clean Ru(0001), pentakis(dimethylamido)tantalum adsorbed on a full inhibitor layer of (dimethylamino)trimethylsilane (bound by SiMe3(NMe2) → SiC5H14N* + ½ H2; 1.9 per nm²), slab cell with a surface area of 1.57 nm² / transition-state theory on optB88-vdW//r²SCAN+rVV10 (remark: not checked against measurements; with estimated vibrations) / log10 of the rate constant of molecular desorption in s⁻¹ (150 °C): 11.2 / log10 of the rate constant of molecular desorption in s⁻¹ (250 °C): 12.8
β-Si3N4(0001) with 6.0 Si-H and 6.0 NH per nm², (dimethylamino)trimethylsilane adsorbed, 1.50 nm² cell / transition-state theory on rev-vdW-DF2//r²SCAN+rVV10 (remark: not checked against measurements) / log10 of the rate constant of molecular desorption in s⁻¹ (150 °C): 12.6
Si(100)-2×1 fully covered by H–Si–Si–NH2 dimers with the same orientation along the row, (dimethylamino)trimethylsilane adsorbed, slab cell with a surface area of 1.18 nm² / transition-state theory on ωB97M-V//r²SCAN+rVV10 (remark: not checked against measurements) / log10 of the rate constant of molecular desorption in s⁻¹ (150 °C): 11.2 / log10 of the rate constant of molecular desorption in s⁻¹ (250 °C): 12.3
amorphous SiO2 with 4.1 OH per nm², WF6 adsorbed on a full inhibitor layer of (dimethylamino)trimethylsilane (bound by SiMe3(NMe2) + H* → SiC3H9* + C2H7N; 2.8 per nm²), less one molecule per cell,, 1.45 nm² cell / transition-state theory on optB88-vdW//r²SCAN+rVV10 (remark: not checked against measurements; one patch of a glass that a learned potential made; the slab has a lower form; with estimated vibrations) / log10 of the rate constant of molecular desorption in s⁻¹ (250 °C): 12.0 / log10 of the rate constant of molecular desorption in s⁻¹ (400 °C): 12.8